DFT results

Compound  Space group  System  Theory  Mean in-plane tensile surface stress [N/m]
LiBa3N  P63/mmc  (10-10) surface, ending in Li over Ba  r²SCAN+rVV10  0.0
tetragonal Nd₂CdGe₂  P4/mbm  (201) surface, terminated by Ge over Nd  DFT (r2SCAN)  1.1
cubic Mg₂Ge  -  (110) surface, terminated by Mg₂Ge over Mg₂Ge  DFT (r2SCAN)  0.4
orthorhombic Mg₄Te₃S  Pmn2₁  (010) surface, terminated by Mg over Te  r²SCAN+rVV10  -0.2
tetragonal Hf₂Pt₃  I4/mmm  (001) surface, terminated by a half-occupied layer of Pt over Hf  DFT (r2SCAN)  1.7
tetragonal AgZn₂AlS₄  I4̄2m  (001) surface, terminated by a half-occupied layer of Zn over 2 S  DFT (r2SCAN)  -0.4
Os  P63/mmc  (10-10) surface, ending in Os over Os  DFT (r2SCAN)  3.7
BaSrMnSe3  Pnma  (101) surface, ending in Mn over 3 Se  r²SCAN+rVV10  0.5
orthorhombic CsCuBr₃  C222₁  (011) surface, terminated by a half-occupied layer of Br over CuBr  r²SCAN+rVV10  0.1
monoclinic Ca₅Pd₂  C2/c  (001) surface, terminated by CaPd over Ca  DFT (r2SCAN)  0.4
monoclinic Fe₂Al₉  P2₁/c  (111) surface, terminated by Al over Al and 2 Al  DFT (r2SCAN)  1.1
rhombohedral MgZn₃  R3̄m  (011̄2) surface, terminated by 3 Zn over Mg  DFT (r2SCAN)  2.1